Simulation summary

- rhombohedral F2LiPd [R-3m, no. 166]: r²SCAN intrinsic resistivity at 300 K 9.2 uOhm cm
- hexagonal C2InSZr4 [P-6m2, no. 187]: r²SCAN intrinsic resistivity at 300 K 19.7 uOhm cm
- hexagonal ordered ZrBeGe0.5Si0.5 [P-6m2, no. 187]: PBEsol intrinsic resistivity at 300 K 17.6 uOhm cm
- rhombohedral S2ThY [R-3m, no. 166]: PBEsol intrinsic resistivity at 300 K 12.0 uOhm cm
- hexagonal CuIn [P6/mmm, no. 191]: PBEsol intrinsic resistivity at 300 K 8.6 uOhm cm
- cubic GaIrLi2 [F-43m, no. 216]: PBEsol intrinsic resistivity at 300 K 6.8 uOhm cm
- SrPt5 [P6/mmm]: PBEsol intrinsic resistivity at 300 K 15.8 uOhm cm
- hexagonal BaCd5 [P6/mmm, no. 191]: r²SCAN intrinsic resistivity at 300 K 25.0 uOhm cm
- hexagonal IrLi [P-6m2, no. 187]: r²SCAN intrinsic resistivity at 300 K 10.0 uOhm cm
- HfNbN2 [P63/mmc]: PBEsol intrinsic resistivity at 300 K 45.4 uOhm cm
- tetragonal AcNiSi3 [I4mm, no. 107]: r²SCAN intrinsic resistivity at 300 K 14.1 uOhm cm
- hexagonal dihafnium sulfide (Hf2S) [P63/mmc, no. 194]: PBEsol intrinsic resistivity at 300 K 42.3 uOhm cm
- Heusler Ru2TiAl [Fm-3m]: PBEsol intrinsic resistivity at 300 K 21.8 uOhm cm
- tetragonal Ni2PtZr [I4/mmm, no. 139]: PBEsol intrinsic resistivity at 300 K 18.7 uOhm cm
- trigonal Ag2NaP2Sr [P-3m1, no. 164]: PBEsol intrinsic resistivity at 300 K 18.3 uOhm cm
- hexagonal Hg4RbY [P6/mmm, no. 191]: r²SCAN intrinsic resistivity at 300 K 69.0 uOhm cm
- cubic ordered Mg0.5Zn0.5Ag [Fm-3m, no. 225]: r²SCAN intrinsic resistivity at 300 K 4.8 uOhm cm
- tetragonal Al5CoLi [P4/mmm, no. 123]: r²SCAN intrinsic resistivity at 300 K 10.6 uOhm cm
- tetragonal InLiPt2 [I4/mmm, no. 139]: PBEsol intrinsic resistivity at 300 K 4.2 uOhm cm
- tetragonal Ge2Rh2Th [I4/mmm, no. 139]: PBEsol intrinsic resistivity at 300 K 28.4 uOhm cm
- trigonal OsTa2Tc2Zr [P-3m1, no. 164]: r²SCAN intrinsic resistivity at 300 K 4.6 uOhm cm
- trigonal AsBr2Lu2 [P-3m1, no. 164]: PBEsol intrinsic resistivity at 300 K 29.7 uOhm cm
- KRuP [P4/nmm]: PBEsol intrinsic resistivity at 300 K 25.7 uOhm cm
- hexagonal MoS2Ti [P-6m2, no. 187]: r²SCAN intrinsic resistivity at 300 K 37.9 uOhm cm